## NO adsorbed on hydroxylated hexagonal La2O3(0001), with 10.0 OH per nm², coverage 0.83 per nm², intact
HSE06-D3//r2SCAN+rVV10 results
remark: not checked against measurements; one of several forms of this termination; the surface is metastable, as it has a lower form
adsorption energy (negative if bound): -0.29 eV

## M-phase (P21/c) Hf0.5Zr0.5O2 (-111) film with 5 layers of metal ions and vacuum on both sides, alternating planes of hafnium and zirconium, 1 by 2 cell, pristine surfaces
r2SCAN+rVV10 results
remark: not checked against measurements
surface energy (mean of both faces): 1.43 J/m²
energy relative to the bulk monoclinic (P21/c) phase: 392.0 meV per cation
magnitude of the difference between its faces' vacuum levels: 0.00 eV

## hydroxylated (001) face of anatase-phase TiO2 bearing 4.7 terminal OH groups per square nanometer, C atom (in C5H16NSi, which has no bond to the surface; bonded to 3 H and Si; C-Si 1.85 Å; one of 2 alike) of reacted SiMe3(NMe2) (turned into C5H16NSi (with H from the slab, with no bond to the surface)), θ = 0.78 nm⁻²
r2SCAN+rVV10 results
remark: the real surface's full reconstruction is left out; other products may be lower
bond length C-H: 1.09 Å
height above the adsorbate-free surface's top heavy atom: 2.2 Å

## the reaction Si2H6* → SiH3SiH2* + H* on Mo(111)
RPBE//rev-vdW-DF2 results
remark: it probably has a faster way to split
activation barrier from the adsorbed reactant: 0.06 eV
energy of the transition state relative to the gas-phase reactant: -0.99 eV

## cubic boron nitride [F-43m], interstitial Al atom, defect charge +3, carrier-phonon scattering not included
r2SCAN + T-matrix and Boltzmann transport results
remark: this method missed its lab check on dopants that give free carriers; the defect's scattering is probably a little low
lattice thermal conductivity at 300 K (1e17 defects/cm³): 811 W/(m K)
lattice thermal conductivity at 300 K (1e18 defects/cm³): 779 W/(m K)
lattice thermal conductivity at 300 K (1e19 defects/cm³): 598 W/(m K)
lattice thermal conductivity at 300 K (1e20 defects/cm³): 288 W/(m K)
lattice thermal conductivity at 300 K (1e21 defects/cm³): 110 W/(m K)

## ferroelectric orthorhombic hafnium oxide, C on the O site, lowest formation energy configuration for each q
HSE06 results
remark: the supercell may bias an open shell's anisotropy; not checked against measurements
change in formation energy at a hydrostatic volume change of -1.5% (charge +1, Fermi level at the valence band top): 82 meV
change in formation energy at a hydrostatic volume change of +1.5% (charge +1, Fermi level at the valence band top): -94 meV
change in formation energy at -2% biaxial strain in the (001) plane (charge +1, Fermi level at the valence band top): 601 meV
change in formation energy at +2% biaxial strain in the (001) plane (charge +1, Fermi level at the valence band top): -568 meV
change in formation energy at -1% strain under uniaxial stress along [100] (charge +1, Fermi level at the valence band top): 136 meV
change in formation energy at +1% strain under uniaxial stress along [100] (charge +1, Fermi level at the valence band top): -138 meV

## the reactant complex of the gas-phase abstraction Ir(MeCp)(chd) + CH3 → Ir(cyclo[CH2CHCHCHCHCH])(MeCp) + CH4, doublet; chd: 1,3-cyclohexadiene
r2SCAN-D4//ωB97X-D3(BJ) results
remark: not checked against measurements
enthalpy at 298 K relative to the separated reactants: -3.9 kJ/mol

## beta-gallium oxide, Rh on the Ga site, lowest formation energy configuration for each q
DD-r2SCAN results
remark: the supercell may bias an open shell's anisotropy; not checked against measurements
lowest principal value of the elastic dipole (positive if it expands the crystal) (charge +1, Fermi level at the valence band top): 0.5 eV
middle principal value of the elastic dipole (positive if it expands the crystal) (charge +1, Fermi level at the valence band top): 2.6 eV
highest principal value of the elastic dipole (positive if it expands the crystal) (charge +1, Fermi level at the valence band top): 2.7 eV

## acid hydrolysis of the Si-N bond in the silicon oxynitride cluster model Si(OSiH3)3-NHSiH3 by aqueous H3O⁺, 3 added explicit waters, c(etchant) = 1 mol/L, along the associative path
LC-ωPBE-D3(BJ)/SMD//B3LYP-D4 results
remark: this method missed its lab check; ωB97M-V's Si-N barriers are far below those from measured etch rates
Gibbs energy barrier at 25 °C (largest rise from the reactants or any minimum reached first): 54.5 kJ/mol
log10 of the Eyring rate per bond in s⁻¹ (25 °C, 1 mol/L of etchant): 3.2

## alpha-quartz SiO2 [P3221], As on O's site, net spin 1 μB at charge 0 and 0 μB at charge -1
r2SCAN results
remark: a lower state was found; such barriers missed their lab check, and real ones can be far lower
classical capture barrier from the configuration-coordinate curves (electron capture at charge 0): 0.54 eV
Marcus capture barrier (electron capture at charge 0): 0.50 eV

## Al-terminated C2/m CuAl(001) under a thin melt-quenched TiN layer, layer of 44 atoms per nm², mean of 2 samples, cut with its top layer 0.22 Å above the next (Al) layer, termination variant 1, 146 Å² surface cell, cell with β = 125°
r2SCAN results
remark: not checked against measurements; a learned potential made the layer; the bare face reconstructs in this cell; so thin a layer can crystallize, which makes the result depend on the cell
fraction of reflected electrons that keep their in-plane wavevector: 0.36
fraction of electrons reflected into another band: 0.59

## monoclinic zirconia, interstitial Ru diffusion, path: the lowest for long-range travel along one line, charge +4
r2SCAN results
remark: not checked against measurements
migration barrier: 2.93 eV